{"formula": "rutile-phase GeO2 (space group P42/mnm) with 2.08% of the Ge atoms replaced by Mo (7.5×10²⁰ cm⁻³)", "case": "neutral dopants in a periodic supercell, undoped r2SCAN lattice parameters, without SOC", "xc": "TASK on r2SCAN geometries", "remark": "not checked against measurements", "calculated mean energy of the third-lowest majority-spin Mo d level in the gap (above the valence band edge) [eV]": 2.83, "calculated bottom of the third-lowest majority-spin Mo d level in the gap (above the valence band edge) [eV]": 2.83, "calculated top of the third-lowest majority-spin Mo d level in the gap (above the valence band edge) [eV]": 2.83, "filling of the third-lowest majority-spin Mo d level in the gap [%]": 0.0, "share on Mo of the third-lowest majority-spin Mo d level in the gap [%]": 76}